DFT results

Within DFT-HSE06, Ra₂EuRhO₆ (radium europium rhodium oxide) (space group Fm-3m, no. 225) is found to have a calculated bandgap energy of 0.4 eV.
Ba2AcNbO6 (space group R-3) was studied in DFT-r2SCAN, where its niobium electric field gradient (V_zz) equals 0.39 ×10²¹ V/m², its electric field gradient asymmetry η at the niobium nucleus equals 0.00, its magnitude of C_Q(Nb) equals 3.03 MHz, its highest Nb NQR frequency equals 0.504 MHz, its oxygen electric field gradient (V_zz) equals -1.52 ×10²¹ V/m² and its electric field gradient asymmetry η at the oxygen nucleus equals 0.86.
Ca2InRuO6 (space group C2/m) was studied in DFT-r2SCAN, where its electron occupation of the 2p subshell per oxygen atom equals 5.0 and its occupied O 2p band centre relative to the VBM equals -2.75 eV.
Within DFT-r2SCAN, the Ti-V-Mn-Co compound TiVMnCo (space group P4mm, no. 99) is found to have a plasma frequency ω_p of 3.56 eV, a root-mean-square Fermi velocity of 2.76 ×10⁵ m/s, an electrical resistivity times electron MFP of 12.6 ×10⁻¹⁶ Ω m², a plasma frequency along the direction where it is lowest of 3.46 eV, a max. plasma freq. of 3.75 eV and an electrical resistivity times electron mean free path (ρ·λ) for transport along the best axis of 11.5 ×10⁻¹⁶ Ω m².